DFT results

According to LAK on r2SCAN geometries, an In atom (bonded to 5 O at 2.06 to 2.22 Å) in InGaZnO₄ in a low-density amorphous state at 4.75 g/cm³ (pristine, quenched model 3) (remark: such values missed their lab check, which had only other elements; a learned potential made the glass) has a C_Q (e²qQ/h) of ¹¹⁵In of 186 MHz.